First-principles data

At the rVV10 level, C4H6O2Se2 (P-1, triclinic) (remark: without LO-TO splitting) shows a maximum zone-center phonon frequency (no LO-TO splitting) of 3071 cm^-1.
According to PBEsol, MgHg2ZnTe4 (P-4m2, tetragonal) has a hole conductivity effective mass (directional harmonic mean) of 0.087 m₀, a Voigt–Reuss–Hill shear modulus of 14.80 GPa, a VRH-averaged elastic modulus E of 39.74 GPa, a single-crystal elastic constant C11 of 67.12 GPa and a single-crystal elastic constant C12 of 23.86 GPa.
According to PET-MAD-S 1.6 (machine-learned potential), NaTaF6 (R-3m) (remark: without LO-TO splitting) has a maximum zone-center phonon frequency (no LO-TO splitting) of 704 cm^-1.
At the rVV10 level, Fe2Ga2Se5 (P-3m1, trigonal) (on the lattice of Fe2Ga2S5) shows a magnetic moment of 0.59 μ_B/atom.
At the PBEsol level, HfZrSn2S8 (C2/m, monoclinic) (+1.2% biaxial strain in the (001) plane) (remark: doubtful: the gap is so narrow that the bands may be inverted) shows an electron band mass of 0.17 m₀.
At the HSEsol level, FeTeSe (P2/m) shows a calculated band gap of 0.36 eV.
At the MACE-MPA-0 (machine-learned potential) level, NbWMo2 (Fm-3m, cubic) shows an incompressibility of 317 GPa.
According to PBEsol+U, KNaMnCl6 (C2, monoclinic) (spins parallel) has a volume of 28.1 Å^3/atom.
According to TASK, Sb3Se4 (R-3m, rhombohedral) has a calculated band gap of 0.00 eV.
According to r2SCAN, LaYFe2CSi2 (Cm, monoclinic) (+2.4% uniaxial strain along [010], other dimensions held) has an avg. NN distance rNN of 2.182 angstrom, a minimum first-shell distance around C of 1.780 angstrom and a longest C–X distance (X = first-shell neighbor) of 1.784 angstrom.
At the rev-vdW-DF2 level, MoReS2Te2 (P-6m2) (remark: doubtful) shows a c-axis length of 12.95 angstrom.
At the PBEsol level, potassium hydrogen carbonate (P-1, triclinic) shows a calculated band gap of 5.06 eV.